Simulation summary

We ran DFT (r2SCAN) on magnesium rhodium hydride (Mg2RhH5) (P4/nmm) and found that its magnetic moment is 0.00 μB/atom.

When orthorhombic strontium dihydride is calculated with hybrid DFT (HSE06), the magnetic moment is 0.00 μB/atom.

We ran DFT (r2SCAN) on Li2GeO3 (lithium metagermanate) (C2/m) and found that its magnetic moment is 0.00 μB/atom.

When AgLuTe2 (P3m1) is calculated with DFT (r2SCAN), the magnetic moment is 0.00 μB/atom.